a free-standing (101) film of 6 cation layers cut from tetragonal (P42/nmc) Hf0.5Zr0.5O2, indexed on a 3.6 × 3.6 × 5.2 Å cell, Hf and Zr in alternate planes, bare, doped with 1 Y for Hf and 1 interstitial H per 45 Å² cell, dopants in the middle layers
functional: r2SCAN+rVV10
remark: not checked against measurements; the doped film is only metastable
mean effective coordination number (ECoN) of Y: 7.7
avg. bond length (Y): 2.333 Å
avg. Y partial charge (Bader): 2.26 e
nearest Y–H separation: 2.96 Å
mean per-bond change in bond vector at large distances from the dopants: 0.11 Å

a free-standing (100) film of 6 cation layers cut from polar orthorhombic (Pca21) HfO2, polar axis c, 1×2 cell, bare, doped with 1 Y for Hf and 1 interstitial H per 51 Å² cell, dopants in the second cation layer
functional: r2SCAN+rVV10
remark: not checked against measurements; includes a move of the H to the surface
mean effective coordination number (ECoN) of Y: 6.6
avg. bond length (Y): 2.254 Å
avg. Y partial charge (Bader): 2.24 e
nearest Y–H separation: 6.29 Å
mean per-bond change in bond vector at large distances from the dopants: 0.01 Å